First-principles data

Formula  Space group  Case  Theory  Result
Cu2CdGeSe3S  Cm  -  DFT-PBEsol  R at 589 nm 26.45 %; real refractive index (589 nm) 2.875; k (589 nm) 0.787; real refractive index (193 nm) 2.060; k (193 nm) 1.990
Ta2Nb5  -  (0001) film, about 13 Å thick ({111} on the underlying cubic axes), with V for the outermost Ta  HISS  calculated energy band gap 0.00 eV
lanthanum platinum bismuthide  #186  neutral V$_\text{La}$ center, 54-atom supercell  BLYP  average DOS within approximately ±0.4 eV of the Fermi level 0.296 states/eV per atom
MgCu2SiS2Se2  Fmm2  (110) surface, 8.3 Å film  N12-SX  calculated direct band gap 1.902 eV